Simulation summary

Task: estimate the hybrid DFT (HSE06) result for Rh replacing Hf (Rh(Hf)) in monoclinic HfO2 [P2_1/c, #14] (Δμ_i = 0 for all elements, relative to the elemental phases) (remark: an unsure finite-size correction; a hybrid suits this metal reservoir poorly; not checked against measurements).
Answer: formation energy with Fermi level at valence band top (charge -5) 31.46 eV

Task: estimate the binary-encounter-Bethe (BEB) theory on G0W0 levels//ωB97X-D3(BJ) result for gaseous Ru(PMe3) (name: (trimethylphosphine)ruthenium) (remark: not checked against measurements).
Answer: total electron-impact ionization cross section at 50 eV 23.4 Å², total electron-impact ionization cross section at 70 eV 23.8 Å², total electron-impact ionization cross section at 100 eV 22.5 Å², total electron-impact ionization cross section at 200 eV 17.3 Å², total electron-impact ionization cross section at 500 eV 9.93 Å² and total electron-impact ionization cross section at 1000 eV 5.97 Å²